DFT results

Calculations on Ni$_{2}$Th$_{7}$O$_{12}$ [I4/mmm] with r²SCAN yield a V/N of 15.5 Å³/atom.
Calculations on the (001) surface of InGa3Ge2S2 [Pc] with r²SCAN yield a surface formation energy of 0.53 J m-2.
Calculations on V$_{3}$Be$_{2}$Si [Cmcm] with r²SCAN yield a compression modulus of 182 GPa.
Calculations on Zr$_{2}$SiN$_{4}$ [Fd$\bar{3}$m] with r²SCAN yield a volumetric mass density of 5.36 g cm⁻³, an energy above the convex hull of competing phases of 315 meV per atom, an energy of cohesion of 6.34 eV per atom and a N(E$_{F}$) of 0.16 per eV per atom.
With r2SCAN+U, we obtain for CsRbV$_{2}$F$_{6}$ [P6$_{3}$/mmc] a formation energy per atom of -3.02 eV per atom.
With r²SCAN, we obtain for NaY$_{7}$C$_{4}$ [P$\bar{6}$m2] (remark: the magnetic order is undecided) a largest atom-resolved magnetic moment of 0.12 μB, a magnetization of 0.01 T, a modulus of the electron spin polarization P(E$_{F}$) of 53 % and an energy of the lowest non-ferromagnetic order relative to the ferromagnetic state of 0.0 meV per magnetic atom.
With r²SCAN, we obtain for MgMn$_{6}$Sn$_{4}$Si$_{2}$ [P6/mmm] (elements: metals) an E$_{form}$ of the lowest-energy stoichiometric antisite pair of 0.91 eV.
Calculations on Ba$_{2}$HfSnO$_{6}$ [Fm$\bar{3}$m] with r2SCAN+rVV10 yield a formation energy per atom of -3.16 eV per atom.
Calculations on the (01-14) surface of Mg2PdAu5Zn2Al2 [P-3m1] (slab: large) with RPBE yield a *CO adsorption energy ΔE from RPBE of -0.41 eV.
Calculations on Ac$_{2}$Ti$_{3}$O$_{9}$ [P$\bar{3}$m1] with r²SCAN yield a net magnetization of 0.00 μ_B/atom.
Calculations on a (110)-oriented surface of CrTi$_{2}$N$_{3}$ [I4/mmm] with r²SCAN yield a surface formation energy of 1.31 J m-2.
Calculations on MoMn$_{7}$As$_{2}$ [P4mm] with r²SCAN yield a volumetric mass density of 7.44 g cm⁻³, an energy above the convex hull of competing phases of 105 meV per atom, an energy of cohesion of 3.51 eV per atom and a N(E$_{F}$) of 0.60 per eV per atom.
With GGA-PBEsol, we obtain for RaIrAl$_{4}$ [Pmma] (compare: mixture) a volume calculated with the PBEsol functional of 21.86 Å³/atom and a formation energy calculated with the PBEsol functional of -0.458 eV per atom.
With r²SCAN, we obtain for Nb [Im$\bar{3}$m] a formation energy per atom of 0.00 eV per atom.
With DD-RSH-CAM with spin-orbit coupling, we obtain for layered monoclinic GeSe$_{2}$ a computed minimum direct energy gap less the fundamental gap with the dielectric-dependent range-separated hybrid DD-RSH-CAM of 0.00 eV.
With r²SCAN, we obtain for Ru$_{3}$IrGa$_{3}$Si$_{2}$ [I4mm] (remark: the magnetic order is undecided) a net magnetization of 0.00 μ_B/atom.